DFT results

According to r²SCAN+D3(BJ), Mg2SeI2 (P-3m1) has a lowest zone-center optical phonon frequency (negative if imaginary) of 49.02 cm⁻¹, a direction-averaged lattice contribution to the thermal conductivity at 300 K of 2.429 W/(m·K), a phonon thermal conductivity κph in the plane normal to c at 300 K of 3.338 W/(m·K) and an orientation-averaged phonon thermal conductivity at 300 K for isotopically pure material of 2.436 W/(m·K).
According to HSE12, ScZn2SbS5O (P1) has a calculated bandgap of 1.4 eV.
At the WC level, palladium diantimonide (Pnnm) shows a ΔHf of -0.3 eV atom⁻¹.
According to HSE12s+SOC, ZrSi3Ge4 (R3m) has a calculated bandgap of 0.4 eV.
At the PET-OMat-S (machine-learned potential) level, ordered Ga0.4Al0.6As0.8Sb0.2 (R3m) shows an elastic tensor component C44 of 31.72 GPa, a Voigt-Reuss-Hill Poisson ratio ν_VRH of 0.249, an estimated Vickers hardness (empirical correlation) of 5.331 GPa, a longitudinal sound speed in the polycrystalline material of 4.976 km/s, a transverse wave speed cT in a polycrystalline solid of 2.875 km/s and a θD^el of 325.2 K.
At the GGA-PBEsol level, TaAgInSn (Pmmm) shows a calculated bandgap of 0.0 eV.
According to GGA-PBEsol, ordered W0.5Mo0.5Pt (P4/mmm) has a ΔHf of -0.2 eV atom⁻¹.
According to r²SCAN, La2PtAl3 (R-3m) (at 2 GPa) (remark: without LO-TO splitting) has a highest Γ-point phonon frequency of 322 cm⁻¹.